Simulation summary

tetragonal Ru<sub>2</sub>NiPt (No. 99)
functional: DFT-PBEsol
calculated band gap: 0.00 eV

rhombohedral Al<sub>7</sub>Nb<sub>6</sub> (No. 166)
functional: PBEsol+DMFT
calculated band gap: 0.00 eV